Formula; Space group; Case; Method; Result
ordered Ga₀.₅Al₁.₅O₃; R3; +6.75% shear strain between [1-100] and [11-20]; DFT-PBE; "⟨dNN⟩ 1.868 Å; minimum distance from Ga to its nearest neighbors 1.903 Å; largest Ga–ligand distance in the first coordination shell 2.155 Å"
LiFeS₂; P3̄m1; -; DFT (LDA); "a-axis lattice constant 3.338 Å; c 5.504 Å; crystallographic density Dx 3.969 g/cc; ⟨dNN⟩ 2.310 Å"
GeSi₂; I4̄m2; +1% biaxial strain in the (001) plane, other dimensions held; DFT (LDA); lowest zone-center optical phonon frequency (negative if imaginary) 96.24 cm-1
Ni₄Cd₃Ge₃; P2/m; at 5 GPa; DFT-PBEsol; electronic density of states near the Fermi level (within about 0.2 eV) 0.337 states/eV per atom